DFT results

At the LDA level, Sn3Si (space group P-4m2) ((100) biaxial strain, ε = -4.5%) shows an energy relative to the unstrained cell of 39.03 meV/atom and a mean in-plane stress, positive in tension of -4.137 GPa.

At the PBEsol+D3 level, SbGa4PAs4 (space group Cm) shows a volume of 23.8 Å³/atom.

At the PBE+D3(BJ) level, 2H-WSe2 (space group P63/mmc) (-0.5% biaxial strain in the (0001) plane) shows a lowest optical phonon at the zone centre (negative if imaginary) of 27.12 cm⁻¹ and a mean electronic relative permittivity of 13.07.

At the PBEsol level, AuScSe2 (space group P3m1) ((11-20) biaxial strain, ε = +1.2%) shows a volume of 24.9 Å³/atom.

According to MEAM (force field), Co6Pd (space group P-3m1) (+1.5% biaxial strain in the (0001) plane) has a volume of 11.9 Å³/atom.

At the PET-OMat-S (machine-learned potential) level, Ba3SrBi2 (space group Immm) (-1.5% biaxial strain in the (010) plane) shows a volume of 44.4 Å³/atom.

According to MACE-MPA-0 (machine-learned potential), GeSi2 (space group P-3m1) ((0001) biaxial strain, ε = +1.2%) has a volume of 21.7 Å³/atom.

At the PBE level, CsSnClI2 (space group Pmmm) (-1% uniaxial strain parallel to [010]) shows a volume of 43.7 Å³/atom.

According to LDA, Mg4CdNiO6 (space group P2/m) has a net moment of 0.17 μB/atom.

According to LDA, NiCuIn (space group P3m1) has a volume of 13.4 Å³/atom.

According to LDA, boric oxide (space group R-3c) ((0001) biaxial strain, ε = +2%) has a theoretical band gap of 4.03 eV. Measurements on unstrained B2O3 (α, hexagonal, P3121) find a band gap of 9.0 eV.

At the PBE level, MgHfFe2Pt2 (space group Imm2) ((001) biaxial strain, ε = +1%) shows a lattice constant a of 4.877 Å, a lattice constant b of 5.433 Å, a lattice constant c of 7.204 Å, a density of 12.26 g/cm³, a mean distance to the nearest neighbour of 2.632 Å and a shortest distance from Pt to its first shell of neighbours of 2.560 Å.

At the PBE level, Ga3AlN4 (space group Cm) ((100) biaxial strain, ε = +3%) shows a volume of 12.0 Å³/atom.

At the PBEsol level, a 2D slab of carbon shows a mean in-plane Young's modulus of the sheet of 344.3 N/m.

At the PET-OMat-S (machine-learned potential) level, Re3SnC (space group Pm-3m) shows a bulk modulus of 276 GPa.

At the PBE level, Al2AsSb (space group P3m1) (+2% uniaxial strain parallel to [0001]) shows an energy relative to the unstrained cell of 3.674 meV/atom and a uniaxial stress, positive in tension of 2.191 GPa.

According to vdW-DF-cx, RbSr3AsSe2 (space group P4/mmm) ((001) biaxial strain, ε = -1%) has a density of states within about 0.2 eV of the Fermi level of 0.193 states/eV per atom, an energy relative to the unstrained cell of 1.871 meV/atom and a mean in-plane stress, positive in tension of -0.872 GPa.

At the PBEsol level, In3Al2P3As2 (space group Imm2) shows a density of 4.390 g/cm³, a mean distance to the nearest neighbour of 2.467 Å, a lattice constant a of 4.084 Å, a lattice constant b of 4.105 Å, a lattice constant c of 28.93 Å and a mean distance from the In site to its 4 nearest neighbours of 2.560 Å.

According to PBEsol, YZnNi4 (space group Cmmm) has a volume of 13.5 Å³/atom.

At the PBEsol level, Sn2GeSi (space group P3m1) ((0001) biaxial strain, ε = +1.5%) shows an energy relative to the unstrained cell of 4.741 meV/atom and a mean in-plane stress, positive in tension of 1.785 GPa.

At the SevenNet-0 (machine-learned potential) level, Sn2CSiO8 (space group Cmmm) shows an energy of formation of -1.32 eV/atom.

At the PBE level, Pb2CGe (space group R3m) (remark: doubtful: it includes the strain energy of another functional's geometry) shows an energy of formation of 1.01 eV/atom.

At the rSCAN level, RbGaCuAs2 (space group P-4m2) (at 4 GPa) (remark: doubtful) shows a density of states within about 0.2 eV of the Fermi level of 0.184 states/eV per atom.

According to r2SCAN, TaSbO5 (space group Cmcm) (remark: doubtful) has a hole mass (harmonic mean over directions) of 1.570 m_e.

At the SevenNet-l3i5 (machine-learned potential) level, niobium oxide phosphate (space group Cc) (remark: doubtful: the cell's symmetry or starting geometry may have kept it from a lower structure) shows an energy of formation of -2.09 eV/atom.

According to PBEsol, Li2Sn2C3 (space group R3m) ((0001)-plane biaxial strain: +1.6%, cell clamped out of plane) has a density of states within about 0.2 eV of the Fermi level of 0.348 states/eV per atom, an energy relative to the unstrained cell of 4.541 meV/atom and a mean in-plane stress, positive in tension of 3.401 GPa.

At the MS2 level, a 2D slab of SnGeS2Se2 (uniaxial strain ε_xx = -1%, x ∥ shortest lattice vector) shows an ionization energy of 5.98 eV.

According to PBE, Hf2SnSiO8 (space group I-4m2) (-3% biaxial strain in the (001) plane) has a hole mass (harmonic mean over directions) of 1.442 m_e, an energy relative to the unstrained cell of 25.44 meV/atom and a mean in-plane stress, positive in tension of -11.38 GPa.

At the revPBE level, PbSnSSe (space group Pmm2) shows a theoretical band gap of 0.00 eV.

According to HSE06, GaInO3 (space group Cm) has a theoretical band gap of 2.75 eV. Measurements on GaInO3 (β-Ga2O3 type, C2/m) find a band gap of 3.3 eV (approximate).

According to PET-OMat-S (machine-learned potential), ScInN2 (space group R-3m) ((11-20) biaxial strain, ε = +3%) (remark: without LO-TO splitting) has a top optical phonon of 529 cm-1.

According to rev-vdW-DF2, W4SeTe7 (space group P3m1) (-1% uniaxial strain parallel to [1-100]) has an energy relative to the unstrained cell of 1.081 meV/atom and a uniaxial stress, positive in tension of -1.377 GPa.